DFT results

GaPS2Zn2 (Imm2)
functional: r²SCAN+rVV10, averaged at 300 K
average hole effective mass: 0.53 m_0

CuScSrTe3 (Cmcm)
functional: r²SCAN+rVV10, averaged at 300 K
average hole effective mass: 0.38 m_0

MgS2Tl2 (P-3m1)
functional: r²SCAN, averaged at 300 K
average hole effective mass: 0.45 m_0

AsCdNa (Pca2_1)
functional: r²SCAN, averaged at 300 K
average hole effective mass: 0.56 m_0

AsSbSiZn (Cc)
functional: r²SCAN+rVV10, averaged at 300 K
average hole effective mass: 0.26 m_0

BiLi3O4 (P4_2/mnm)
functional: r²SCAN, averaged at 300 K
average hole effective mass: 3.78 m_0

Ag2BrCl (P4mm)
functional: r²SCAN, averaged at 300 K
average hole effective mass: 1.56 m_0

Cu2ILuSe2 (R-3m)
functional: a calculation of effective masses (r²SCAN on HSE06's structure, without spin-orbit coupling)
average hole effective mass: 0.65 m_0
conduction-band density of states effective mass: 0.986 m_0
smallest principal value of the conduction-band effective mass tensor: 0.309 m_0
electron effective mass in the heaviest direction: 0.546 m_0
CB to CB+1 separation ΔE at the CBM k-point: 1.20 eV
DOS effective mass m_d* for holes: 1.229 m_0

Bi2MgTe4 (R-3m)
functional: r²SCAN+rVV10, averaged at 300 K
average hole effective mass: 0.48 m_0

CaTe4Y2 (P2/m)
functional: r²SCAN+rVV10, averaged at 300 K
average hole effective mass: 0.54 m_0

ordered In0.25Ga0.75As0.25P0.75 (Amm2)
functional: r²SCAN+rVV10, averaged at 300 K
average hole effective mass: 0.29 m_0

Cd3Se5Sn (P1)
functional: r²SCAN+rVV10, averaged at 300 K
average hole effective mass: 0.61 m_0

BeN2W (P6_3mc)
functional: r²SCAN, averaged at 300 K
average hole effective mass: 0.44 m_0

BiLiO2 (C2/c)
functional: r²SCAN, averaged at 300 K
average hole effective mass: 2.15 m_0

In2S3 (P-3m1)
functional: r²SCAN, averaged at 300 K
average hole effective mass: 3.56 m_0

Al2MgS4 (P6_3mc)
functional: r²SCAN+rVV10, averaged at 300 K
average hole effective mass: 2.37 m_0

BaMgSe4Sn (I-4)
functional: r²SCAN+rVV10, averaged at 300 K
average hole effective mass: 1.06 m_0

NaPSi (R3m)
functional: PBE, averaged at 300 K
average hole effective mass: 0.50 m_0

CrN (P6_3/mmc)
functional: r²SCAN, averaged at 300 K
average hole effective mass: 2.70 m_0

AsCaLi (Pnma)
functional: r²SCAN, averaged at 300 K
average hole effective mass: 0.42 m_0

LiSr2Be(B2O5)(BO3) (P21/c)
functional: r²SCAN, averaged at 300 K
average hole effective mass: 16.84 m_0

ordered GaSe0.5S0.5 (Pnma)
functional: r²SCAN+D4, averaged at 300 K
average hole effective mass: 0.48 m_0

AlGaO4Sr (P2_1)
functional: r²SCAN, averaged at 300 K
average hole effective mass: 14.14 m_0

AlCNSi (P3m1)
functional: r²SCAN+D4, averaged at 300 K
average hole effective mass: 1.06 m_0